DFT results

Calculations on an O atom (bonded to 1 Ga and 2 Zn; 2.83 Å from the defect) at an O vacancy holding one H (charge +1; as H on metal; the missing O was bonded to 2 In, 1 Ga and 1 Zn; nearest metals In at 2.0 Å, Zn at 2.1 Å, Ga at 2.2 Å, In at 2.8 Å and Zn at 3.2 Å) in a-InGaZnO4 with r2SCAN meta-GGA (remark: such values missed their lab check; a learned potential made the glass) yield a quadrupole coupling C_Q of ¹⁷O of 5.73 MHz and a field-gradient asymmetry η of 0.18.